PET-OMAD-S (machine-learned potential) gives trigonal In3Al3Sb5As [P3m1] an incompressibility of 47 GPa. DFT (PBEsol) predicts that rhombohedral Ga7P4N3 [R3m] has an incompressibility of 105 GPa. hybrid DFT (HSE06) predicts that trigonal Ni2Ga2Pb [P-3m1] has an incompressibility of 106 GPa. MACE-MPA-0 (machine-learned potential) predicts that trigonal Ta4VCN4 [P3m1] has an incompressibility of 339 GPa. hybrid DFT (HSE06) predicts that rhombohedral BaCa3Si8 [R32] has an incompressibility of 65 GPa. DFT (PBEsol) gives MgCd4Se5 [I-4] an incompressibility of 51 GPa. PET-OMAD-S (machine-learned potential) gives trigonal TiVInC [P-3m1] an incompressibility of 136 GPa. PET-OMat-S (machine-learned potential) gives Y2Sc2InN5 [Immm] an incompressibility of 163 GPa. DFT (PBEsol) predicts that CaSiF6 [R-3] has an incompressibility of 10 GPa. PET-OMAD-S (machine-learned potential) gives Mg4SbPN6 [Cm] an incompressibility of 134 GPa. MACE-MPA-0 (machine-learned potential) gives HfNbV4 [F-43m] an incompressibility of 161 GPa. DFT (PBEsol) predicts that Na2InGaSe4 [I-4] has an incompressibility of 26 GPa. PET-OMat-S (machine-learned potential) predicts that monoclinic Ag3Sb11 [Cm] has an incompressibility of 24 GPa. SevenNet-l3i5 (machine-learned potential) gives orthorhombic Hf3Nb3Pd2 [Immm] an incompressibility of 142 GPa. EAM (force field) predicts that Pt5Ag [Cmmm] has an incompressibility of 265 GPa. PET-OMAD-S (machine-learned potential) gives tetragonal WPt3Cu2 [P4/mmm] an incompressibility of 221 GPa. hybrid DFT (HSE06) predicts that orthorhombic NaGeNO [Pmmn] has an incompressibility of 131 GPa. PET-OMAD-S (machine-learned potential) predicts that In3GaAlSb5 [Imm2] has an incompressibility of 46 GPa. SevenNet-l3i5+D3(BJ) (machine-learned potential) gives rhombohedral Li2TiCl6 [R-3] an incompressibility of 21 GPa. DFT (PBEsol) predicts that monoclinic NaAgFeBr4 [P2/m] has an incompressibility of 23 GPa. DFT (PBEsol) gives trigonal Li2ZrP2 [P-3m1] an incompressibility of 70 GPa. Stillinger-Weber (force field) predicts that trigonal Cd4SSe2Te [P3m1] has an incompressibility of 51 GPa. DFT (PBEsol) gives rhombohedral Zr2CrFe3 [R-3m] (remark: not the ground state) an incompressibility of 193 GPa. DFT (PBEsol) predicts that BaSrCuGe [R3m] has an incompressibility of 18 GPa. MACE-MPA-0 (machine-learned potential) predicts that Ba2ZrGeO6 [P4/mmm] has an incompressibility of 144 GPa. DFT (PBEsol) predicts that tetragonal cesium tellurate [I-42m] has an incompressibility of 15 GPa. MACE-MPA-0 (machine-learned potential) gives cubic Cs2SiH6 [Fm-3m] an incompressibility of 22 GPa. hybrid DFT (HSE06) gives cubic CuPt3Cd8 [Pm-3m] an incompressibility of 73 GPa. MACE-MPA-0 (machine-learned potential) gives tetragonal MgTaCu2 [P4/mmm] an incompressibility of 112 GPa. PET-OMat-S (machine-learned potential) gives tetragonal Fe8Co2InSn [I4/mmm] an incompressibility of 96 GPa. PET-MAD-S 1.6 (machine-learned potential) gives Pb2CGe [P3m1] an incompressibility of 55 GPa. PET-MAD-S 1.6 (machine-learned potential) gives RaCd2P2 [P-3m1] an incompressibility of 50 GPa.